DFT results

low-density amorphous InGaZnO4 (5.53 g/cm³), O atom (bonded to 1 In, 1 Ga and 1 Zn; 2.74 Å from the defect) at an O vacancy (charge 0; the missing O was bonded to 1 In, 1 Ga and 2 Zn; nearest metals Ga at 1.6 Å, Zn at 1.8 Å, In at 2.2 Å, Zn at 2.6 Å and Ga at 3.5 Å) by LAK on r2SCAN geometries (remark: such values missed their lab check; a learned potential made the glass; the sign means little, as η is near 1) => ¹⁷O C_Q -4.06 MHz